First-principles data

Compound & Symmetry & System & Functional & Remark & Result \\
\hline
MoNbCN & P21/m & on the lattice of TiNbCN & optB88-vdW & - & density of states within about 0.2 eV of the Fermi level 0.431 states/eV per atom \\
rutile ruthenium dioxide & - & uniaxial [100] strain of +1% & r2SCAN+SOC & - & density of states within about 0.2 eV of the Fermi level 0.507 states/eV per atom; energy relative to the unstrained cell 0.319 meV/atom; uniaxial stress, positive in tension 1.016 GPa \\
Co$_{2}$VZn & P4/mmm & - & r2SCAN-L & - & density of states within about 0.2 eV of the Fermi level 1.177 states/eV per atom; mean Fermi velocity 1.682 10⁵ m/s \\
MnZn$_{4}$Zr & F-43m & - & HSE12s & - & density of states within about 0.2 eV of the Fermi level 0.777 states/eV per atom; spin polarisation near the Fermi level -36.37 %; largest spin moment on one atom 4.519 μB \\
Y2Co2Cu & Immm & on the lattice of Y2Ir2Cu & v2-sregTM & - & density of states within about 0.2 eV of the Fermi level 0.857 states/eV per atom; spin polarisation near the Fermi level -21.54 %; largest spin moment on one atom 0.624 μB \\
Mo$_{4}$NbTa & Cmmm & shear strain of +3% between the [100] and [001] directions & PBEsol & - & density of states within about 0.2 eV of the Fermi level 0.447 states/eV per atom; energy relative to the unstrained cell 6.796 meV/atom; shear stress 4.488 GPa \\
AuNi$_{3}$Sn$_{2}$ & P6/mmm & - & N12 & - & density of states within about 0.2 eV of the Fermi level 0.549 states/eV per atom \\
AuIn & Pm-3m & - & r2SCAN+rVV10 & - & density of states within about 0.2 eV of the Fermi level 0.399 states/eV per atom; mean Fermi velocity 11.83 10⁵ m/s \\
BCa$_{2}$Co$_{2}$Si & Immm & - & TASK & - & density of states within about 0.2 eV of the Fermi level 0.427 states/eV per atom \\
MoNbTiZn & P4mm & -3% [001] uniaxial strain, lateral dimensions fixed & N12 & - & density of states within about 0.2 eV of the Fermi level 0.807 states/eV per atom; mean Fermi velocity 2.959 10⁵ m/s; energy relative to the unstrained cell 11.28 meV/atom; uniaxial stress, positive in tension -7.062 GPa \\
Nb$_{2}$PdPt & I4/mmm & - & WC & - & density of states within about 0.2 eV of the Fermi level 0.715 states/eV per atom; mean Fermi velocity 5.399 10⁵ m/s \\
Cr3Si-type PtV$_{3}$ & - & uniaxial [110] strain of -0.75% & HSE06 & - & density of states within about 0.2 eV of the Fermi level 0.931 states/eV per atom; energy relative to the unstrained cell 0.673 meV/atom; uniaxial stress, positive in tension -2.199 GPa \\
Rh$_{3}$V$_{2}$ & Immm & under an applied pressure of 16 GPa & r2SCAN & - & density of states within about 0.2 eV of the Fermi level 0.919 states/eV per atom \\
MoTa$_{3}$ & Cmcm & fixed V$_{3}$Mo cell & OFR2 & - & density of states within about 0.2 eV of the Fermi level 0.762 states/eV per atom \\
CaCdPt$_{2}$Sr & Imm2 & - & PBEsol & - & density of states within about 0.2 eV of the Fermi level 0.433 states/eV per atom; shear modulus (Hill average) 30.19 GPa; Young's modulus (Hill average) 80.11 GPa; Poisson's ratio (Hill average) 0.327; longitudinal speed of sound in a polycrystal 3.588 km/s; transverse speed of sound in a polycrystal 1.820 km/s \\
AgAlY & P-62m & - & rev-vdW-DF2 & - & density of states within about 0.2 eV of the Fermi level 0.619 states/eV per atom \\
B20 AlPt & P2$_{1}$3 & - & optB88-vdW & - & density of states within about 0.2 eV of the Fermi level 0.223 states/eV per atom \\
GaNiZn & Pmmm & - & HSE06 & - & density of states within about 0.2 eV of the Fermi level 0.265 states/eV per atom; mean Fermi velocity 10.10 10⁵ m/s \\
BaCaFeS$_{6}$Sr & F-43m & - & PBEsol & - & density of states within about 0.2 eV of the Fermi level 0.721 states/eV per atom; spin polarisation near the Fermi level -41.93 %; largest spin moment on one atom 1.941 μB \\
CaGa$_{2}$PdSi & I4mm & - & LDA & - & density of states within about 0.2 eV of the Fermi level 0.338 states/eV per atom \\
Mn3AsTe4 & I-42m & - & PBEsol & not the ground state & density of states within about 0.2 eV of the Fermi level 0.792 states/eV per atom; spin polarisation near the Fermi level -60.59 %; largest spin moment on one atom 4.220 μB \\
BaLaSn$_{2}$Zn$_{2}$ & P-3m1 & fixed BaSrZn$_{2}$Sn$_{2}$ cell & PBEsol & - & density of states within about 0.2 eV of the Fermi level 0.508 states/eV per atom; Drude plasma energy (mean over directions) 2.319 eV; Drude plasma energy (in the basal plane) 2.783 eV; resistivity times mean free path, ρλ (mean over directions) 31.17 10⁻¹⁶ Ω m²; resistivity times mean free path, ρλ (in the basal plane) 21.58 10⁻¹⁶ Ω m² \\
AgCuSi & F-43m & - & r2SCAN & - & density of states within about 0.2 eV of the Fermi level 0.366 states/eV per atom; mean Fermi velocity 11.16 10⁵ m/s; Drude plasma energy (mean over directions) 8.786 eV; resistivity times mean free path, ρλ (mean over directions) 7.306 10⁻¹⁶ Ω m² \\
Al$_{6}$MoNb & Cmmm & - & LDA & - & density of states within about 0.2 eV of the Fermi level 0.397 states/eV per atom \\